amorphous InGaZnO4, O atom (bonded to 1 In, 1 Ga and 1 Zn; 3.92 Å from the defect) at interstitial H (charge -1; as H on metal; nearest metals Ga at 1.6 Å, Zn at 2.9 Å, Ga at 3.2 Å, In at 3.2 Å and Ga at 3.3 Å) | LAK on r²SCAN geometries (remark: such values missed their lab check; a learned potential made the glass; usually not the lowest form at this charge) | electric quadrupole coupling constant C_Q of the O-17 nucleus: 4.71 MHz